Calculated properties

Formula; Space group; System; Method; Remark; Result
Al diffusion along the Σ11 (332)[1-10] symmetric tilt grain boundary in fcc Cu; -; -; GGA-PBEsol; "the same calculation in r2SCAN missed its lab check; may depend on the cell's width"; E_m(Al_i) along [11-3], interstitial or interstitialcy 1.32 eV
O vacancy in the vicinity of the a-SiO2/a-ZrO2 interface; -; at a depth of 4.1 Å in amorphous SiO2 from interface 2, 2-fold coordinated by Si; HSE; one site in one model; "integrated spin density in charge state 0 0.00 μB; smallest Si-Si interatomic distance across the vacant site (charge state 0) 2.43 Å"
a-GaZnO (Ga:Zn = 5:1); -; mean spectrum of 8 random O atoms, defect-free, melt-quenched sample 5, broadened by 1 eV, energy scale aligned to the experimental peak of ZnO; r2SCAN with a full core hole; "such values missed their lab check; a learned potential made the glass"; "O K-edge onset energy (σ = 0.25 Mb) 532.74 eV; spectral centroid E_c of the oxygen K-edge absorption in the range 528 to 548 eV 538.84 eV; energy of the absorption maximum in the single-peaked O K-edge spectrum 534.6 eV"
a C dangling bond (backed by three Si) near the interface of SiO2 on the polar faces of 4H-SiC; -; 0.8 Å into the 4H-SiC from interface 2, the C face, (000-1), of 4H-SiC against SiO2, total charge 0, reaction: C-H + HCl → C-Cl + H2; HISS; "one path at one site in one model; the products have a lower arrangement; not checked against measurements"; energy of the final configuration relative to an isolated uncharged passivated centre and one HCl molecule in vacuum 5.19 eV
beta-trisilicon tetranitride; P63/m; C–C defect pair (C(Si)–C(Si)), spin state with total moment 1 μB for defect charge +1 and 0 μB for defect charge 0, metastable form of the defect at charge +1; DD-r2SCAN; "the pair isn't bound at some charges; from an extrapolated curve; such barriers missed their lab check, and real ones can be far lower"; classical thermal barrier for hole capture from the 1D configuration-coordinate model, starting charge state 0 0.06 eV
P42/nmc-phase Hf0.5Zr0.5O2 whose cation sites are 6.25% Al and whose anion sites are 3.12% Cl; -; fully relaxed, single Hf15Zr15Al2O62Cl2 SQS; HSE06 on r2SCAN+rVV10 geometries; the same calculation in r2SCAN+rVV10 missed its lab check; energy difference from the polar Pca2_1 phase, E − E(Pca2_1) 27.6 meV per formula unit
a-InZnO (In:Zn = 2:1); -; metal atom (of those within 4 Å) whose 1s level changes most at interstitial H (charge +1); LAK ΔSCF on r2SCAN geometries; "not checked against measurements; a learned potential made the glass; without the cell's charged background, about 0.2 eV higher per unit of positive charge; some sites aren't minima in HSE06; some sites include a lasting rearrangement of the glass"; "mean Zn 2p core-level binding-energy shift over 14 Zn sites (relative to the Zn mean in the defect-free film) 0.38 eV; minimum Zn 2p core-level binding-energy shift over 14 Zn sites (relative to the Zn mean in the defect-free film) -0.04 eV; shift in Zn 2p core-electron binding energy (ΔCEBE) from the Zn average of the film without defects, maximum of 14 zinc sites 0.76 eV; Zn 2p core-level shift (CLS) averaged over the 9 sites with 4 O as bonded neighbours and referenced to the mean Zn binding energy in the defect-free film 0.41 eV; Zn 2p core-level shift (CLS) averaged over the 4 sites with 5 O as bonded neighbours and referenced to the mean Zn binding energy in the defect-free film 0.21 eV"
Zn2SnO4 (P4122) with Sb on 25% of the Sn sites (3.1×10²¹ cm⁻³); -; periodic array of neutral dopants, at the undoped r2SCAN lattice, no spin-orbit coupling; TASK on r2SCAN geometries; the same calculation in HSE06 missed its lab check; "Fermi energy referenced to the VBM 4.155 eV; absorption-edge blueshift 1.260 eV; optical effective mass of the conduction electrons 0.673 mₑ; unscreened Drude plasma energy 2.51 eV"
the reaction Zr(N(CH3)2)3(Cp)* → Zr(N(CH3)2)3* + (Cp)* on Al-terminated D023-ZrAl3(110); -; -; harmonic transition-state theory on rev-vdW-DF2; "this method missed its lab check on barriers; only an estimate, as no saddle converged"; "log10(k_f/s⁻¹) at 200 °C 1.8; log10(k_f/s⁻¹) at 300 °C 4.0; log10(k_f/s⁻¹) at 400 °C 5.5; log10 k_b (s⁻¹ per site, unit coverages) at 300 °C -3.9; log10 of the reactive sticking coefficient at 300 °C -3.8"
ZrO2, o-phase, Pbca, antipolar; -; lattice-matched to the polar phase's (011) plane under +1% biaxial strain, in its own preferred orientation by energy; r2SCAN+rVV10; not checked against measurements; "smallest of the three pseudocubic lattice parameters 5.033 Å; second-longest pseudocubic lattice parameter 5.094 Å; length of the longest pseudocubic cell edge 5.323 Å"
amorphous In-Ga-Zn-O (In:Ga:Zn = 3:2:1); -; "O atom (bonded to 1 In and 2 Ga; to 1 In, 1 Ga and 1 Zn without the defect; 3.60 Å from the defect) at an O vacancy with one H 3.5 Å away (charge -1; as H on metal; the missing O was bonded to 1 Ga and 3 Zn; the metals nearest to the vacant site are Zn at 1.5 Å, Ga at 1.7 Å, Zn at 2.0 Å, In at 3.3 Å and Ga at 3.5 Å)"; r²SCAN; "not checked against measurements; a learned potential made the glass; metals trap two of the electrons, and in HSE06 such forms are almost never as stable as charge +1; without the cell's charged background, about 0.2 eV higher per unit of positive charge; with the core hole its sign may differ"; "initial-state O 1s core-level shift (CLS) from the mean O binding energy in the defect-free film 0.05 eV; ΔE_B(O 1s, initial state) with respect to the same site in the defect-free cell 0.37 eV"
solid Cr(C10H21O)3O (C10H21O has SMILES CC(C)(C)C(C)([O-])C(C)(C)C); -; 4 formula units per primitive cell of the C2/c molecular crystal; r2SCAN-D4//rev-vdW-DF2; the same calculation in rev-vdW-DF2 missed its lab check on differences between like compounds; "electronic energy change on sublimation (no vibrational terms) 137.6 kJ/mol; ΔH_sub(298 K) estimated as ΔE_static − 2RT 132.6 kJ/mol; D4 dispersion correction to the static sublimation energy 105.0 kJ/mol"
zinc telluride (ZnTe); -; Bi-for-Zn substitution, lowest-energy structure taken separately for each charge; HSE; not checked against measurements; "defect level E(0/-1) − E_v, hydrostatic strain with ΔV/V₀ = -1.5% 1.785 eV; defect level E(0/-1) − E_v, hydrostatic strain with ΔV/V₀ = +1.5% 1.765 eV; (0/-1) transition level above the valence band maximum under -2% biaxial (001) in-plane strain, for the lowest-energy orientation 1.695 eV; (0/-1) transition level above the valence band maximum under +2% biaxial (001) in-plane strain, for the lowest-energy orientation 1.643 eV; ε(0/-1) − E_VBM for the lowest-energy orientation under [110] uniaxial stress at -1% strain 1.728 eV; ε(0/-1) − E_VBM for the lowest-energy orientation under [110] uniaxial stress at +1% strain 1.746 eV"
GaAs(110), with one OH on each top Ga and one H on each top As; -; band of the Ga-O stretch of OH bonded to Ga (4 modes per cell) at the reacting site after the step O-H* + MoO2Cl2 → O-MoO2Cl* + HCl, 1.4 nm² cell; GGA-PBEsol; "not checked against measurements; the product may have lower forms; rough, from few k-points"; in-plane infrared intensity I_x + I_y per cell 230 km/mol
a-InZnO (In:Zn = 1:5); -; "O atom (bonded to 1 In and 3 Zn; 3.06 Å from the defect) at an O vacancy (charge 0; the missing O was bonded to 1 In and 3 Zn; nearest metals Zn at 1.7 Å, Zn at 1.9 Å, Zn at 2.0 Å, In at 2.6 Å and Zn at 3.1 Å)"; r²SCAN; "not checked against measurements; a learned potential made the glass; it may ionize in a larger cell; with the core hole its sign may differ"; "initial-state O 1s core-level shift (CLS) from the mean O binding energy in the defect-free film 0.10 eV; ΔE_B(O 1s, initial state) with respect to the same site in the defect-free cell -0.42 eV"
bixbyite diindium trioxide; -; N-for-O substitution, total magnetic moment 2 μB for q = +3 and 1 μB for q = +2; HISS; such values missed their lab check; "vertical photoluminescence energy for electron capture at charge +3 0.22 eV; vertical photoionization energy for electron emission from charge state +2 3.21 eV"
reaction of gaseous ZrCl4 with 4 SiH2Cl2(g) to give solid ZrSi2, 2 SiCl2(g) and 8 HCl(g); -; -; rev-vdW-DF2; this method missed its lab check, putting depositions too far uphill; "electronic energy of reaction 9.03 eV; Δ_rG at 200 °C, p_i = 1 bar for every gas 5.75 eV; Δ_rG at 300 °C, p_i = 1 bar for every gas 5.12 eV; Δ_rG at 400 °C, p_i = 1 bar for every gas 4.48 eV"
one N2 molecule on free-standing graphene with a hexagonal pore made by removing one C6 ring; -; at the saddle point for passage through the sheet; r2SCAN+rVV10; "a lower path may be missing; the gas bonds to the opening on its way, and may stay there; the molecule can also react with the sheet"; "highest harmonic vibrational frequency of the guest (sheet fixed) 2112 cm⁻¹; harmonic frequency of the adsorbate's 2nd highest mode (frozen substrate) 414 cm⁻¹; 3rd highest harmonic vibrational frequency of the guest (sheet fixed) 223 cm⁻¹; imaginary wavenumber of the unstable mode along the path with the membrane kept stationary 258 cm⁻¹"
hafnium zirconate (HfZrO4); Pc; La–vacancy defect pair (La(Zr)–V(O)), O position, neighbour shell 1 Hf + 2 Zr averaging 2.11 Å, spin moment 1 μB at q = -2, 0 μB at q = -3; r²SCAN; "one charge is never the lowest (negative U); such values missed their lab check"; "relaxation energy in charge state -2, from the equilibrium geometry of charge state -3 0.75 eV; Huang–Rhys factor for lattice relaxation after the charge-state change -3 → -2, evaluated in charge state -2 25; effective phonon frequency ħΩ for charge state -2 in the -2/-3 configuration coordinate diagram 22 meV; relaxation energy in charge state -3, from the equilibrium geometry of charge state -2 0.62 eV; Huang–Rhys factor for lattice relaxation after the charge-state change -2 → -3, evaluated in charge state -3 19; effective phonon frequency ħΩ for charge state -3 in the -2/-3 configuration coordinate diagram 21 meV"
α-cristobalite SiO2(101) with 4.9 single silanols per nm²; -; "reaction O-Hf(C5H5)(NMe2)2* + N2H4 → O-Hf(C5H5)(NMe2)(NHNH2)* + HNMe2 (co-reactant's ligand exchange; following O-H* + HfCp(NMe2)3 → O-Hf(C5H5)(NMe2)2* + HNMe2; the grafted Hf is bonded to one O of the surface), 1.63 nm² cell"; HSE06-D3(BJ)//r2SCAN+rVV10; not checked against measurements; "binding energy before reaction (negative if bound) -0.88 eV; net reaction energy including product desorption, from separated reactants to separated products -0.45 eV; pre-desorption reaction energy, from separated reactants to adsorbed products -0.53 eV; desorption energy E_des (gaseous product) 0.09 eV"
clean NiSi(010) (Pnma setting, b the shortest axis); -; C atom (bonded to H and 2 C, and to Si of the surface) of intact adsorbed CoCp2, coverage = 0.89/nm2; PBEsol ΔSCF on r2SCAN+rVV10 geometries; "not checked against measurements; the thin slab distorts; the surface is metastable, as it has a lower form; partly dissociated, with a bond stretched by over 18%; a bond of the surface opens"; shift in C 1s core ionisation energy (binding energy plus adsorbate-free surface work function) relative to carbon attached to 4 H in CH4 gas -1.75 eV
TeO2 (amorphous); -; reaction Te-O + NH3 → Te-NH2 + H-O of one molecule with one Te-O bond, site selected as typical, Te–O distance 2.03 Å, first shell of 4 O for the attacked Te and 2 Te for the leaving O, Te–O–Te = 123°; PBE0-D3(BJ) on r2SCAN+rVV10 geometries; "barely checked against measurements; a learned potential made the glass; probably about 0.2 eV too low, to judge by coupled cluster on molecules; the attacked bond doesn't fully break"; energy of the transition state with respect to the separated reactants (free molecule and glass) 1.99 eV
gas-phase protolysis Ru(C2H5)Cp(CO)2 + CH3CH2OH → Ru(CH3CH2O)(C2H5)(CO)2 + CpH; -; -; r2SCAN-D4//ωB97X-D3(BJ); "the same calculation in ωB97M-V missed its lab check on activation energies; the saddle lies below the separated products"; activation enthalpy at 298 K relative to the separated reactants on the singlet surface 87.8 kJ/mol
superlattice of alternating (111) layers of perovskite BaTiO3 and CaTiO3; -; P1 phase, stress-free 3/1 cation-layer sequence, a ≤ b ≤ c along the pseudocubic axes; LDA; "the same calculation in r2SCAN+rVV10 missed its lab check; the cell is polar, so this may be a frozen ferroelectric's response"; "frequency of the soft mode polarized along a 82 cm⁻¹; frequency of the b-polarised soft phonon 91 cm⁻¹; ω_soft (E ∥ c) 173 cm⁻¹; fractional soft-mode contribution to ε_ion along a 0.51; soft-mode share of the b-axis lattice permittivity 0.10; soft-mode fraction of the ionic dielectric constant along c 0.17"
Pt(111)-(2×2) with 0.25 ML of O in fcc sites; -; "C atom (in C8H10O2Ru; bonded to 3 H and C; one of 2 alike) of the adsorbed product of the step Ru(dmbd)(CO)3 → Ru(dmbd)(CO)2* + CO* (dmbd = 2,3-dimethylbutadiene), coverage = 0.94/nm2"; PBEsol ΔSCF on r2SCAN+rVV10 geometries; "not checked against measurements; the program warned about the relaxation's electronic state; the product may have lower forms"; core-level C 1s binding-energy shift (relative to C bonded to 3 H and C in gaseous Ru(dmbd)(CO)3, after adding the adsorbate-free surface's work function) -0.65 eV
aqueous [Co(C2H4NO2)3]⁻; -; "octahedral, quartet, ligand bound by 3 amine N and 3 carboxyl O; ligand, in any protonation state: glycinate"; B3LYP-D4/C-PCM with no outer waters; -; "N–H distance for the bond involving the most positive hydrogen atom 1.021 Å; ZPE correction 550.0 kJ/mol; cobalt coordination number (CN) 6"
Ge_Ti in a-Ti38B25N37; -; site-averaged; r²SCAN; "not checked against measurements; a learned potential made the glass"; energy of substitution with Ge and Ti chemical potentials taken from the bulk elements 4.19 eV
bare Ta(110) surface; -; "Pt atom (in C8H13Pt; bonded to 3 C, and to 4 Ta of the surface) of reacted Pt(MeCp)Me3 (split into C8H13Pt (on Ta) and CH3 (on Ta)), coverage = 0.81/nm2"; r2SCAN on r2SCAN+rVV10 geometries; other products may be lower; "ground-state partial charge on Pt from Bader analysis -0.44 e; Bader charge of Pt with the core hole (hole charge included) -0.35 e; core-hole-induced increase in the adsorbate's Bader electron count (overestimates CT) 0.82"
rearranged model of F-containing a-Al2O3 with HF adsorbed at an areal density of 7.2 nm⁻²; -; removal of one surface atom as AlF3(g), 1.11 nm² slab cell; rev-vdW-DF2//r2SCAN+rVV10; "not checked against measurements; a rebuilt layer, which a real surface needn't reach; an upper bound; one patch of a glass that a learned potential made"; ΔE_removal at the most favorable site found, with any ligands drawn from the surface 2.31 eV
2H-MoSe2; P63/mmc; Bi on Se's site; DD-RSH-CAM; this method missed its lab check; "highest stable charge state 0.00 e; lowest thermodynamically stable charge state -1 e"
amorphous In-Ga-Zn oxide (In:Ga:Zn = 2:3:1); -; O atom (bonded to 1 In and 2 Ga at 1.88 to 2.21 Å), defect-free, quenched sample 6; r²SCAN; "such values missed their lab check; a learned potential made the glass"; "¹⁷O quadrupole coupling constant (C_Q) 4.53 MHz; asymmetry η_Q of the quadrupole coupling tensor 0.14"
Sn(NMe2)4 adsorbed on fluorinated bixbyite Y2O3(111), with 3.1 bridging F per nm²; -; not dissociated, surface concentration 0.52E14 cm-2; ωB97M-V//r2SCAN+rVV10; not checked against measurements; electronic adsorption energy ΔE_ads, exothermic negative -2.44 eV